Relaxed structures from a DFT study of the etch step (*N)SiF3 + HCl(g) + H2O(g) → *NH + H2O(g) + SiClF3(g) (HCl breaking the last Si-N back bond, with H2O as the proton's relay; once the site has reacted with 2 HF; the site also has a dative bond) on β-Si3N4(0001) with 6.0 NH2 and 6.0 NH per nm²

They can include metastable forms and reference structures, such as a clean host or a free molecule. Learned potentials proposed many of the starting structures, and made any amorphous part.

A slab (ClF3H48N68OSi45), relaxed in r2SCAN+rVV10 with the first 60 atoms held:
166
Lattice="13.1581 0 0 -6.5791 11.3953 0 0 0 25" pbc="T T F"
H 10.91 0.98 6
H 6.86 1.36 6
H 1.97 1.46 6
H 4.33 4.77 6
H 0.28 5.16 6
H 8.55 5.26 6
H -2.25 8.57 6
H 6.86 8.96 6
H 1.97 9.06 6
H 4.55 1.87 6.36
H -0.66 2.73 6.36
H 9.27 3 6.36
H -2.03 5.66 6.36
H 5.92 6.52 6.36
H 2.69 6.8 6.36
H 4.55 9.46 6.36
H -0.66 10.32 6.36
H -3.89 10.6 6.36
N 8.77 0 7.2
Si 10.49 0.21 7.2
Si 7.73 1.38 7.2
Si 1.52 2.21 7.2
N -0.2 2.39 7.2
N 4.61 2.43 7.2
N 8.75 2.78 7.2
N 2.19 3.8 7.2
Si 3.91 4.01 7.2
Si 1.15 5.18 7.2
Si 8.1 6.01 7.2
N -1.97 6.22 7.2
N 6.38 6.19 7.2
N 2.17 6.58 7.2
N 8.768 7.6 7.2
Si -2.67 7.81 7.2
Si 7.73 8.98 7.2
Si 1.52 9.8 7.2
N -0.2 9.99 7.2
N 4.61 10.02 7.2
N -4.41 10.38 7.2
N 4.39 0 8.65
N 10.98 1.02 8.65
N 1.97 1.37 8.65
N 6.78 1.41 8.65
Si 5.06 1.59 8.65
Si -1.15 2.42 8.65
Si 9.25 3.59 8.65
N -2.19 3.8 8.65
N 4.41 4.82 8.65
N 0.2 5.2 8.65
N 8.55 5.17 8.65
Si -1.52 5.39 8.65
Si 5.43 6.22 8.65
Si 2.67 7.38 8.65
N 4.39 7.6 8.65
N -2.17 8.62 8.65
N 1.97 8.97 8.65
N 6.78 9 8.65
Si 5.06 9.19 8.65
Si -1.15 10.02 8.65
Si -3.91 11.18 8.65
N 8.776 0.014 10.107
Si 10.494 0.204 10.107
Si 7.739 1.397 10.102
Si 1.513 2.213 10.091
N -0.215 2.407 10.1
N 4.635 2.419 10.099
N 8.763 2.8 10.101
N 2.204 3.803 10.138
Si 3.922 3.993 10.098
Si 1.161 5.18 10.089
Si 8.085 6.001 10.104
N -1.962 6.215 10.098
N 6.353 6.176 10.107
N 2.175 6.591 10.106
N 8.768 7.587 10.114
Si -2.673 7.804 10.109
Si 7.733 8.97 10.101
Si 1.518 9.82 10.096
N -0.21 9.986 10.1
N 4.623 10.012 10.1
N -4.396 10.364 10.097
N 2.016 1.345 11.452
Si 5.081 1.555 11.549
N 0.201 5.157 11.525
N 2.016 9.019 11.537
Si -3.896 11.176 11.55
N 10.994 1.009 11.563
N 6.794 1.417 11.554
Si -1.156 2.415 11.554
Si 9.242 3.602 11.568
N 4.399 4.796 11.579
N 8.54 5.181 11.56
Si -1.514 5.393 11.558
Si 5.415 6.211 11.571
Si 2.644 7.426 11.563
N -2.199 8.607 11.566
N 6.791 8.97 11.552
Si 5.077 9.18 11.561
Si -1.151 9.984 11.567
N -2.181 11.372 11.64
N -2.188 3.799 11.686
N 4.373 7.588 11.682
H 2.156 1.956 12.251
N 4.536 2.403 12.947
N 8.712 2.742 12.941
N 2.022 6.614 12.939
N -0.141 9.942 12.934
N 4.608 10.071 12.945
Si 10.462 0.221 13.025
H 0.296 1.41 12.999
Si 7.714 1.354 13.033
N -0.182 2.312 13.016
Si 3.861 3.955 12.975
Si 1.137 5.17 12.957
Si 8.133 6.019 13.023
N 6.415 6.195 12.97
N -1.973 6.265 12.953
Si 7.719 8.974 13.028
Si 1.543 9.808 13.016
N -4.479 10.383 12.954
N 8.767 0.004 13.096
N -4.387 7.613 13.14
Si -2.67 7.83 13.054
N 2.214 3.885 13.281
H 4.06 1.769 13.583
H 6.122 6.935 13.615
H -0.896 2.241 13.743
H 9.398 2.797 13.686
H -2.385 5.654 13.657
H 4.263 9.444 13.667
H 2.537 6.808 13.791
H -0.698 9.754 13.771
H -4.279 10.878 13.815
H 5.573 4.946 14.323
H -0.739 4.565 14.388
N 0.258 4.734 14.447
N 8.703 5.214 14.436
N 6.739 8.865 14.444
N 10.843 1.04 14.499
N 6.88 1.402 14.53
F 2.102 1.673 14.494
N 4.589 4.707 14.497
N -2.126 8.603 14.489
N 2.087 9.063 14.484
H 6.075 2.009 14.571
Si 1.344 3.148 14.679
H 8.362 4.295 14.674
H 6.121 9.63 14.666
H 6.642 0.513 14.945
H 4.113 5.572 14.863
H 1.438 8.38 14.899
H 11.723 0.96 14.99
H -1.413 8.124 15.041
H -2.81 9.027 15.096
H 10.086 1.08 15.168
H 0.364 5.458 15.205
H 2.21 9.786 15.188
H 4.492 4.034 15.258
H 8.82 5.791 15.257
H 3.332 7.746 15.336
H 7.221 8.541 15.272
F 0.172 2.472 15.603
O 3.452 6.859 15.726
F 2.284 3.725 15.879
H 2.581 6.714 16.158
Cl 0.383 7.119 16.368

A slab (F3H45N68Si45), relaxed in r2SCAN+rVV10 with the first 60 atoms held:
161
Lattice="13.1581 0 0 -6.5791 11.3953 0 0 0 25" pbc="T T F"
H 10.91 0.98 6
H 6.86 1.36 6
H 1.97 1.46 6
H 4.33 4.77 6
H 0.28 5.16 6
H 8.55 5.26 6
H -2.25 8.57 6
H 6.86 8.96 6
H 1.97 9.06 6
H 4.55 1.87 6.36
H -0.66 2.73 6.36
H 9.27 3 6.36
H -2.03 5.66 6.36
H 5.92 6.52 6.36
H 2.69 6.8 6.36
H 4.55 9.46 6.36
H -0.66 10.32 6.36
H -3.89 10.6 6.36
N 8.77 0 7.2
Si 10.49 0.21 7.2
Si 7.73 1.38 7.2
Si 1.52 2.21 7.2
N -0.2 2.39 7.2
N 4.61 2.43 7.2
N 8.75 2.78 7.2
N 2.19 3.8 7.2
Si 3.91 4.01 7.2
Si 1.15 5.18 7.2
Si 8.1 6.01 7.2
N -1.97 6.22 7.2
N 6.38 6.19 7.2
N 2.17 6.58 7.2
N 8.768 7.6 7.2
Si -2.67 7.81 7.2
Si 7.73 8.98 7.2
Si 1.52 9.8 7.2
N -0.2 9.99 7.2
N 4.61 10.02 7.2
N -4.41 10.38 7.2
N 4.39 0 8.65
N 10.98 1.02 8.65
N 1.97 1.37 8.65
N 6.78 1.41 8.65
Si 5.06 1.59 8.65
Si -1.15 2.42 8.65
Si 9.25 3.59 8.65
N -2.19 3.8 8.65
N 4.41 4.82 8.65
N 0.2 5.2 8.65
N 8.55 5.17 8.65
Si -1.52 5.39 8.65
Si 5.43 6.22 8.65
Si 2.67 7.38 8.65
N 4.39 7.6 8.65
N -2.17 8.62 8.65
N 1.97 8.97 8.65
N 6.78 9 8.65
Si 5.06 9.19 8.65
Si -1.15 10.02 8.65
Si -3.91 11.18 8.65
N 8.779 0.009 10.119
Si 10.498 0.203 10.11
Si 7.739 1.393 10.104
Si 1.516 2.215 10.09
N -0.215 2.408 10.104
N 4.633 2.418 10.096
N 8.77 2.796 10.101
N 2.199 3.804 10.134
Si 3.923 3.995 10.11
Si 1.164 5.183 10.085
Si 8.081 6.001 10.103
N -1.961 6.218 10.098
N 6.353 6.172 10.105
N 2.173 6.593 10.102
N 8.768 7.588 10.116
Si -2.675 7.805 10.103
Si 7.733 8.973 10.101
Si 1.517 9.814 10.099
N -0.21 9.987 10.098
N 4.623 10.011 10.101
N -4.394 10.366 10.098
N 2.013 1.35 11.457
N 0.207 5.19 11.533
N 1.99 8.995 11.544
Si -3.894 11.183 11.55
N 11 1.008 11.574
N 6.797 1.414 11.554
Si 5.079 1.574 11.556
Si -1.152 2.418 11.557
Si 9.248 3.601 11.566
N 4.384 4.791 11.58
N 8.557 5.184 11.554
Si -1.511 5.402 11.56
Si 5.407 6.188 11.571
Si 2.659 7.416 11.56
N -2.195 8.613 11.558
N 6.792 8.98 11.551
Si 5.078 9.173 11.559
Si -1.154 9.999 11.559
N -2.18 11.382 11.638
N -2.179 3.805 11.696
N 4.378 7.584 11.667
H 2.235 1.988 12.219
N 4.54 2.422 12.938
N 8.729 2.734 12.938
Si 1.182 5.153 12.935
N 6.431 6.198 12.937
N -0.149 9.954 12.931
N 4.598 10.057 12.945
Si 10.455 0.205 13.028
H 0.319 1.4 12.953
Si 7.713 1.357 13.034
N -0.171 2.295 13.035
Si 8.124 6.022 13.01
N -1.979 6.272 12.965
N 2.109 6.575 12.965
Si -2.685 7.84 13.03
Si 7.713 8.977 13.027
Si 1.536 9.798 13.019
N -4.467 10.377 12.951
Si 3.896 4.002 13.061
N -4.388 7.617 13.144
N 2.177 11.387 13.118
N 2.196 3.837 13.264
H 4.151 1.792 13.632
H -2.473 5.658 13.616
H 2.891 6.478 13.618
H 6.066 6.827 13.649
H 4.214 9.426 13.648
H -0.906 2.157 13.733
H 9.418 2.785 13.68
H -0.711 9.836 13.771
H -4.329 10.911 13.801
H -0.784 4.684 14.331
N 0.223 4.753 14.408
N 4.384 4.907 14.443
N 8.716 5.212 14.423
N 2.106 9.02 14.446
N 10.84 1.028 14.501
N 6.889 1.447 14.537
F 2.038 1.609 14.503
N -2.155 8.639 14.476
N 6.748 8.89 14.451
H 6.173 2.159 14.595
Si 1.273 3.075 14.599
H 8.34 4.298 14.631
H 5.368 5.055 14.606
H 6.098 9.635 14.646
H 1.826 8.075 14.651
H 6.514 0.581 14.898
H 11.711 0.928 15.004
H -1.443 8.164 15.013
H -2.869 9.005 15.087
H 10.074 1.085 15.157
H 0.425 5.334 15.216
H 3.893 4.635 15.286
H 8.72 5.791 15.252
H 7.233 8.595 15.285
H 2.157 9.597 15.272
F 0.078 2.464 15.563
F 2.121 3.696 15.865

A slab (ClF3H48N68OSi45), relaxed in r2SCAN+rVV10 with the first 60 atoms held:
166
Lattice="13.1581 0 0 -6.5791 11.3953 0 0 0 25" pbc="T T F"
H 10.91 0.98 6
H 6.86 1.36 6
H 1.97 1.46 6
H 4.33 4.77 6
H 0.28 5.16 6
H 8.55 5.26 6
H -2.25 8.57 6
H 6.86 8.96 6
H 1.97 9.06 6
H 4.55 1.87 6.36
H -0.66 2.73 6.36
H 9.27 3 6.36
H -2.03 5.66 6.36
H 5.92 6.52 6.36
H 2.69 6.8 6.36
H 4.55 9.46 6.36
H -0.66 10.32 6.36
H -3.89 10.6 6.36
N 8.77 0 7.2
Si 10.49 0.21 7.2
Si 7.73 1.38 7.2
Si 1.52 2.21 7.2
N -0.2 2.39 7.2
N 4.61 2.43 7.2
N 8.75 2.78 7.2
N 2.19 3.8 7.2
Si 3.91 4.01 7.2
Si 1.15 5.18 7.2
Si 8.1 6.01 7.2
N -1.97 6.22 7.2
N 6.38 6.19 7.2
N 2.17 6.58 7.2
N 8.768 7.6 7.2
Si -2.67 7.81 7.2
Si 7.73 8.98 7.2
Si 1.52 9.8 7.2
N -0.2 9.99 7.2
N 4.61 10.02 7.2
N -4.41 10.38 7.2
N 4.39 0 8.65
N 10.98 1.02 8.65
N 1.97 1.37 8.65
N 6.78 1.41 8.65
Si 5.06 1.59 8.65
Si -1.15 2.42 8.65
Si 9.25 3.59 8.65
N -2.19 3.8 8.65
N 4.41 4.82 8.65
N 0.2 5.2 8.65
N 8.55 5.17 8.65
Si -1.52 5.39 8.65
Si 5.43 6.22 8.65
Si 2.67 7.38 8.65
N 4.39 7.6 8.65
N -2.17 8.62 8.65
N 1.97 8.97 8.65
N 6.78 9 8.65
Si 5.06 9.19 8.65
Si -1.15 10.02 8.65
Si -3.91 11.18 8.65
N 8.778 0.016 10.111
Si 10.496 0.206 10.11
Si 7.739 1.397 10.104
Si 1.514 2.214 10.089
N -0.214 2.41 10.101
N 4.634 2.418 10.099
N 8.766 2.799 10.102
N 2.204 3.803 10.138
Si 3.922 3.992 10.098
Si 1.161 5.181 10.091
Si 8.085 6 10.104
N -1.961 6.215 10.098
N 6.353 6.174 10.106
N 2.175 6.59 10.108
N 8.767 7.585 10.112
Si -2.674 7.804 10.107
Si 7.733 8.969 10.1
Si 1.518 9.82 10.098
N -0.21 9.988 10.099
N 4.623 10.014 10.099
N -4.396 10.363 10.094
N 2.014 1.343 11.448
Si 5.08 1.553 11.55
N 0.205 5.16 11.532
N 2.01 9.019 11.538
N 6.789 8.97 11.549
Si -3.896 11.174 11.547
N 11.005 1.008 11.57
N 6.793 1.42 11.556
Si -1.153 2.42 11.557
Si 9.244 3.6 11.569
N 4.399 4.792 11.581
N 8.537 5.177 11.56
Si -1.512 5.399 11.562
Si 5.409 6.212 11.565
Si 2.642 7.429 11.565
N -2.203 8.609 11.559
Si 5.074 9.18 11.558
Si -1.151 9.982 11.566
N -2.181 11.371 11.638
N -2.184 3.803 11.692
N 4.372 7.589 11.67
H 2.162 1.953 12.245
N 4.524 2.395 12.949
N 8.716 2.736 12.938
N 2.04 6.607 12.946
N -0.144 9.936 12.932
N 4.601 10.059 12.947
N -4.483 10.382 12.948
Si 10.461 0.212 13.028
Si 7.714 1.349 13.035
H 0.29 1.392 12.982
N -0.176 2.301 13.033
Si 3.846 3.948 12.974
Si 1.143 5.175 12.966
Si 8.133 6.02 13.02
N 6.41 6.211 12.97
N -1.975 6.275 12.954
Si 7.717 8.976 13.024
Si 1.54 9.801 13.028
N 8.767 0 13.102
N -4.392 7.613 13.131
Si -2.676 7.841 13.05
N 2.198 3.869 13.277
H 4.03 1.758 13.57
H 6.145 6.993 13.58
H -0.914 2.192 13.736
H 9.391 2.806 13.692
H -2.385 5.666 13.661
H 4.23 9.423 13.651
H 2.483 6.909 13.809
H -0.704 9.79 13.774
H -4.271 10.869 13.811
H 5.507 5.168 14.149
F 2.044 1.617 14.442
H -0.762 4.573 14.351
N 0.237 4.721 14.439
N 8.697 5.21 14.432
N 6.738 8.856 14.437
N 10.852 1.029 14.5
N 6.868 1.398 14.524
H 6.014 1.935 14.535
N 4.607 4.737 14.453
N -2.16 8.64 14.476
N 2.099 9.026 14.458
Si 1.277 3.087 14.622
H 6.087 9.597 14.65
H 8.337 4.298 14.67
H 4.014 5.462 14.923
H 1.462 8.36 14.905
H 6.712 0.512 14.984
H 11.725 0.926 15
H -1.437 8.18 15.036
H -2.867 9.028 15.081
H 10.093 1.096 15.163
H 4.776 4.031 15.166
H 0.323 5.433 15.204
H 2.371 9.692 15.171
H 8.809 5.788 15.253
H 7.22 8.546 15.27
F 0.116 2.435 15.583
F 2.225 3.608 15.865
O 3.069 6.2 16.161
H 2.283 6.782 16.251
Cl 0.182 7.196 16.328
H 2.712 5.353 16.464

A slab (ClF3H48N68OSi45), relaxed in r2SCAN+rVV10 with the first 60 atoms held:
166
Lattice="13.1581 0 0 -6.5791 11.3953 0 0 0 25" pbc="T T F"
H 10.91 0.98 6
H 6.86 1.36 6
H 1.97 1.46 6
H 4.33 4.77 6
H 0.28 5.16 6
H 8.55 5.26 6
H -2.25 8.57 6
H 6.86 8.96 6
H 1.97 9.06 6
H 4.55 1.87 6.36
H -0.66 2.73 6.36
H 9.27 3 6.36
H -2.03 5.66 6.36
H 5.92 6.52 6.36
H 2.69 6.8 6.36
H 4.55 9.46 6.36
H -0.66 10.32 6.36
H -3.89 10.6 6.36
N 8.77 0 7.2
Si 10.49 0.21 7.2
Si 7.73 1.38 7.2
Si 1.52 2.21 7.2
N -0.2 2.39 7.2
N 4.61 2.43 7.2
N 8.75 2.78 7.2
N 2.19 3.8 7.2
Si 3.91 4.01 7.2
Si 1.15 5.18 7.2
Si 8.1 6.01 7.2
N -1.97 6.22 7.2
N 6.38 6.19 7.2
N 2.17 6.58 7.2
N 8.768 7.6 7.2
Si -2.67 7.81 7.2
Si 7.73 8.98 7.2
Si 1.52 9.8 7.2
N -0.2 9.99 7.2
N 4.61 10.02 7.2
N -4.41 10.38 7.2
N 4.39 0 8.65
N 10.98 1.02 8.65
N 1.97 1.37 8.65
N 6.78 1.41 8.65
Si 5.06 1.59 8.65
Si -1.15 2.42 8.65
Si 9.25 3.59 8.65
N -2.19 3.8 8.65
N 4.41 4.82 8.65
N 0.2 5.2 8.65
N 8.55 5.17 8.65
Si -1.52 5.39 8.65
Si 5.43 6.22 8.65
Si 2.67 7.38 8.65
N 4.39 7.6 8.65
N -2.17 8.62 8.65
N 1.97 8.97 8.65
N 6.78 9 8.65
Si 5.06 9.19 8.65
Si -1.15 10.02 8.65
Si -3.91 11.18 8.65
N 8.769 0.011 10.106
Si 10.487 0.203 10.102
Si 7.741 1.397 10.099
Si 1.506 2.211 10.094
N -0.217 2.405 10.095
N 4.633 2.416 10.1
N 8.759 2.801 10.097
Si 3.926 3.993 10.109
Si 1.163 5.187 10.095
Si 8.089 6.002 10.105
N -1.947 6.212 10.102
N 6.356 6.176 10.104
N 2.177 6.593 10.106
N 8.775 7.587 10.114
Si -2.665 7.796 10.105
Si 7.738 8.973 10.106
Si 1.512 9.819 10.099
N -0.213 9.983 10.092
N 4.616 10.011 10.102
N -4.393 10.368 10.091
N 2.205 3.803 10.174
N 10.964 1.018 11.547
N 2.016 1.338 11.455
Si 5.084 1.542 11.539
Si -1.173 2.408 11.547
N 1.98 9.013 11.549
N 6.798 1.424 11.552
Si 9.243 3.604 11.562
N 4.414 4.791 11.598
N 0.226 5.181 11.553
N 8.535 5.178 11.557
Si -1.507 5.39 11.57
Si 5.424 6.223 11.568
Si 2.655 7.441 11.556
N -2.167 8.59 11.556
N 6.808 8.994 11.564
Si 5.089 9.186 11.562
Si -1.144 9.975 11.56
Si -3.894 11.167 11.551
N -2.174 11.36 11.648
N -2.193 3.805 11.666
N 4.38 7.592 11.653
H 2.199 1.948 12.244
N 4.526 2.382 12.929
N 8.738 2.728 12.94
N 2.089 6.606 12.945
N -0.145 9.971 12.937
N 4.599 10.069 12.931
Si 10.483 0.217 13.02
Si 7.725 1.351 13.018
N -0.192 2.431 12.952
Si 3.952 3.959 13.024
Si 1.172 5.183 12.975
Si 8.146 6.02 13.028
N 6.432 6.228 12.952
N -1.97 6.258 12.967
Si -2.666 7.832 13.039
Si 7.741 8.984 13.049
Si 1.55 9.817 13.045
N -4.437 10.386 12.968
N 8.786 0.011 13.121
H 0.426 1.634 13.051
N -4.373 7.61 13.137
N 2.306 3.98 13.495
H 4.182 1.756 13.648
H 9.473 2.717 13.643
H -2.435 5.654 13.649
H 2.714 6.754 13.735
H 6.083 6.851 13.678
H -3.725 10.384 13.696
H -0.522 10.585 13.655
H -0.787 2.472 13.769
H 4.922 9.61 13.78
N 6.751 1.235 14.43
H -0.623 4.509 14.429
H 5.777 4.854 14.355
N 8.73 5.186 14.414
N -2.273 8.737 14.447
N 10.904 1.047 14.486
H 8.437 4.222 14.496
N 4.785 4.645 14.511
N 0.293 4.933 14.521
N 6.771 9.005 14.466
N 1.868 9.08 14.555
H 6.113 1.962 14.704
H 1.4 8.198 14.702
H -1.308 8.906 14.683
H 11.837 0.974 14.866
H 4.382 5.543 14.875
H 2.814 8.987 14.899
H 6.673 9.903 14.919
Si 1.757 3.657 15.114
H 0.172 5.762 15.093
H 7.181 0.796 15.231
H 10.241 0.865 15.229
H 6.91 8.283 15.177
H 4.689 3.979 15.279
H 8.458 5.678 15.267
H -2.819 8.498 15.263
F 3.01 2.645 15.489
F 0.633 2.633 15.613
O 3.863 7.025 15.603
H 4.786 7.045 16.004
F 2.151 4.749 16.237
H 3.309 6.686 16.317
Cl 6.611 6.533 16.54

A slab (ClF3H48N68OSi45), relaxed in r2SCAN+rVV10 with the first 60 atoms held:
166
Lattice="13.1581 0 0 -6.5791 11.3953 0 0 0 25" pbc="T T F"
H 10.91 0.98 6
H 6.86 1.36 6
H 1.97 1.46 6
H 4.33 4.77 6
H 0.28 5.16 6
H 8.55 5.26 6
H -2.25 8.57 6
H 6.86 8.96 6
H 1.97 9.06 6
H 4.55 1.87 6.36
H -0.66 2.73 6.36
H 9.27 3 6.36
H -2.03 5.66 6.36
H 5.92 6.52 6.36
H 2.69 6.8 6.36
H 4.55 9.46 6.36
H -0.66 10.32 6.36
H -3.89 10.6 6.36
N 8.77 0 7.2
Si 10.49 0.21 7.2
Si 7.73 1.38 7.2
Si 1.52 2.21 7.2
N -0.2 2.39 7.2
N 4.61 2.43 7.2
N 8.75 2.78 7.2
N 2.19 3.8 7.2
Si 3.91 4.01 7.2
Si 1.15 5.18 7.2
Si 8.1 6.01 7.2
N -1.97 6.22 7.2
N 6.38 6.19 7.2
N 2.17 6.58 7.2
N 8.768 7.6 7.2
Si -2.67 7.81 7.2
Si 7.73 8.98 7.2
Si 1.52 9.8 7.2
N -0.2 9.99 7.2
N 4.61 10.02 7.2
N -4.41 10.38 7.2
N 4.39 0 8.65
N 10.98 1.02 8.65
N 1.97 1.37 8.65
N 6.78 1.41 8.65
Si 5.06 1.59 8.65
Si -1.15 2.42 8.65
Si 9.25 3.59 8.65
N -2.19 3.8 8.65
N 4.41 4.82 8.65
N 0.2 5.2 8.65
N 8.55 5.17 8.65
Si -1.52 5.39 8.65
Si 5.43 6.22 8.65
Si 2.67 7.38 8.65
N 4.39 7.6 8.65
N -2.17 8.62 8.65
N 1.97 8.97 8.65
N 6.78 9 8.65
Si 5.06 9.19 8.65
Si -1.15 10.02 8.65
Si -3.91 11.18 8.65
N 8.775 0.015 10.107
Si 10.493 0.204 10.107
Si 7.738 1.397 10.103
Si 1.512 2.214 10.091
N -0.215 2.406 10.099
N 4.635 2.418 10.099
N 8.763 2.8 10.101
N 2.204 3.803 10.139
Si 3.923 3.993 10.098
Si 1.161 5.181 10.089
Si 8.086 6.001 10.105
N -1.962 6.215 10.097
N 6.353 6.177 10.107
N 2.175 6.591 10.106
N 8.769 7.587 10.114
Si -2.672 7.804 10.109
Si 7.734 8.97 10.101
Si 1.518 9.82 10.096
N -0.211 9.986 10.1
N 4.623 10.012 10.1
N -4.396 10.365 10.096
N 2.017 1.346 11.452
Si 5.08 1.554 11.549
N 0.202 5.158 11.526
N 2.016 9.02 11.537
N 10.993 1.009 11.562
N 6.794 1.418 11.554
Si -1.156 2.413 11.554
Si 9.243 3.601 11.568
N 4.401 4.796 11.58
N 8.539 5.18 11.56
Si -1.514 5.391 11.558
Si 5.415 6.212 11.57
Si 2.644 7.427 11.563
N -2.197 8.605 11.566
N 6.792 8.972 11.553
Si 5.077 9.181 11.56
Si -1.151 9.982 11.568
Si -3.897 11.176 11.55
N -2.181 11.37 11.642
N -2.188 3.798 11.684
N 4.373 7.589 11.681
H 2.152 1.955 12.253
N 4.533 2.401 12.947
N 8.712 2.742 12.94
N 2.022 6.616 12.938
N -0.141 9.939 12.935
N 4.607 10.071 12.945
Si 10.462 0.222 13.025
H 0.3 1.415 13.004
Si 7.713 1.354 13.034
N -0.182 2.314 13.013
Si 3.863 3.956 12.977
Si 1.138 5.172 12.958
Si 8.134 6.019 13.024
N 6.416 6.199 12.969
N -1.974 6.262 12.952
Si 7.719 8.974 13.029
Si 1.544 9.808 13.017
N -4.482 10.384 12.953
N 8.767 0.005 13.099
N -4.386 7.613 13.143
Si -2.669 7.828 13.054
N 2.217 3.89 13.287
H 4.049 1.768 13.58
H 6.126 6.944 13.61
H -0.891 2.249 13.744
H 9.402 2.791 13.684
H -2.383 5.652 13.658
H 4.261 9.444 13.666
H 2.538 6.81 13.791
H -0.698 9.769 13.774
H -4.23 10.844 13.819
H 5.576 4.978 14.289
H -0.735 4.563 14.389
N 0.26 4.74 14.45
N 8.7 5.21 14.436
N 6.737 8.861 14.443
N 10.844 1.042 14.499
N 6.873 1.402 14.527
F 2.112 1.687 14.509
N 4.603 4.709 14.491
N -2.128 8.603 14.49
N 2.089 9.062 14.484
H 6.052 1.989 14.555
Si 1.354 3.161 14.693
H 8.36 4.289 14.666
H 6.12 9.627 14.665
H 4.113 5.559 14.873
H 1.441 8.379 14.9
H 6.657 0.512 14.954
H 11.726 0.964 14.986
H -1.399 8.132 15.029
H -2.825 8.979 15.115
H 10.09 1.073 15.171
H 4.551 4.028 15.248
H 0.359 5.468 15.204
H 2.216 9.783 15.189
H 8.808 5.783 15.261
H 3.334 7.733 15.347
H 7.217 8.536 15.271
F 0.176 2.483 15.606
O 3.443 6.845 15.734
F 2.288 3.744 15.891
H 2.568 6.706 16.16
Cl 0.377 7.128 16.367

A slab (F3H45N68Si45), relaxed in r2SCAN+rVV10 with the first 60 atoms held:
161
Lattice="13.1581 0 0 -6.5791 11.3953 0 0 0 25" pbc="T T F"
H 10.91 0.98 6
H 6.86 1.36 6
H 1.97 1.46 6
H 4.33 4.77 6
H 0.28 5.16 6
H 8.55 5.26 6
H -2.25 8.57 6
H 6.86 8.96 6
H 1.97 9.06 6
H 4.55 1.87 6.36
H -0.66 2.73 6.36
H 9.27 3 6.36
H -2.03 5.66 6.36
H 5.92 6.52 6.36
H 2.69 6.8 6.36
H 4.55 9.46 6.36
H -0.66 10.32 6.36
H -3.89 10.6 6.36
N 8.77 0 7.2
Si 10.49 0.21 7.2
Si 7.73 1.38 7.2
Si 1.52 2.21 7.2
N -0.2 2.39 7.2
N 4.61 2.43 7.2
N 8.75 2.78 7.2
N 2.19 3.8 7.2
Si 3.91 4.01 7.2
Si 1.15 5.18 7.2
Si 8.1 6.01 7.2
N -1.97 6.22 7.2
N 6.38 6.19 7.2
N 2.17 6.58 7.2
N 8.768 7.6 7.2
Si -2.67 7.81 7.2
Si 7.73 8.98 7.2
Si 1.52 9.8 7.2
N -0.2 9.99 7.2
N 4.61 10.02 7.2
N -4.41 10.38 7.2
N 4.39 0 8.65
N 10.98 1.02 8.65
N 1.97 1.37 8.65
N 6.78 1.41 8.65
Si 5.06 1.59 8.65
Si -1.15 2.42 8.65
Si 9.25 3.59 8.65
N -2.19 3.8 8.65
N 4.41 4.82 8.65
N 0.2 5.2 8.65
N 8.55 5.17 8.65
Si -1.52 5.39 8.65
Si 5.43 6.22 8.65
Si 2.67 7.38 8.65
N 4.39 7.6 8.65
N -2.17 8.62 8.65
N 1.97 8.97 8.65
N 6.78 9 8.65
Si 5.06 9.19 8.65
Si -1.15 10.02 8.65
Si -3.91 11.18 8.65
N 8.779 0.009 10.119
Si 10.497 0.203 10.11
Si 7.738 1.393 10.104
Si 1.516 2.216 10.09
N -0.215 2.408 10.103
N 4.633 2.418 10.096
N 8.77 2.796 10.101
N 2.199 3.804 10.134
Si 3.923 3.995 10.11
Si 1.165 5.184 10.085
Si 8.081 6.001 10.103
N -1.96 6.217 10.098
N 6.354 6.172 10.105
N 2.173 6.594 10.102
N 8.768 7.588 10.116
Si -2.675 7.804 10.103
Si 7.733 8.973 10.101
Si 1.517 9.814 10.099
N -0.21 9.987 10.099
N 4.623 10.011 10.101
N -4.394 10.366 10.097
N 2.015 1.351 11.456
N 0.207 5.191 11.534
N 1.989 8.996 11.545
Si -3.895 11.183 11.549
N 10.999 1.008 11.574
N 6.797 1.414 11.555
Si 5.078 1.574 11.557
Si -1.152 2.417 11.557
Si 9.249 3.601 11.565
N 4.385 4.791 11.58
N 8.557 5.184 11.555
Si -1.511 5.402 11.56
Si 5.407 6.189 11.571
Si 2.659 7.417 11.561
N -2.196 8.612 11.557
N 6.792 8.979 11.551
Si 5.079 9.173 11.559
Si -1.155 9.997 11.559
N -2.18 11.381 11.641
N -2.178 3.804 11.696
N 4.379 7.585 11.667
H 2.233 1.987 12.22
N 4.539 2.422 12.939
N 8.73 2.734 12.937
Si 1.183 5.153 12.936
N 6.433 6.199 12.936
N -0.149 9.949 12.93
N 4.599 10.058 12.944
N -4.473 10.379 12.949
Si 10.455 0.205 13.028
H 0.322 1.401 12.954
Si 7.714 1.358 13.034
N -0.17 2.296 13.033
Si 8.125 6.022 13.011
N -1.979 6.273 12.963
N 2.109 6.577 12.966
Si -2.684 7.841 13.031
Si 7.713 8.977 13.027
Si 1.537 9.798 13.02
Si 3.898 4.003 13.061
N -4.387 7.617 13.148
N 2.177 11.387 13.12
N 2.198 3.84 13.267
H 4.144 1.792 13.63
H -2.469 5.659 13.617
H 2.89 6.482 13.619
H 6.067 6.827 13.649
H 4.22 9.427 13.649
H -0.904 2.159 13.734
H 9.418 2.787 13.68
H -0.71 9.885 13.774
H -4.293 10.888 13.806
H -0.784 4.679 14.331
N 0.223 4.754 14.409
N 4.388 4.908 14.442
N 8.715 5.21 14.424
N 2.107 9.023 14.448
N 10.842 1.027 14.502
N 6.889 1.449 14.536
F 2.043 1.613 14.505
N -2.163 8.646 14.476
N 6.746 8.888 14.451
H 6.162 2.151 14.59
Si 1.276 3.077 14.602
H 8.337 4.296 14.63
H 5.372 5.054 14.606
H 1.83 8.079 14.663
H 6.103 9.638 14.651
H 6.534 0.583 14.915
H 11.714 0.929 15.003
H -1.405 8.211 14.982
H -2.885 8.943 15.115
H 10.076 1.087 15.158
H 0.42 5.337 15.217
H 3.896 4.638 15.285
H 8.718 5.788 15.254
H 7.231 8.587 15.284
H 2.171 9.605 15.27
F 0.08 2.464 15.563
F 2.124 3.699 15.867
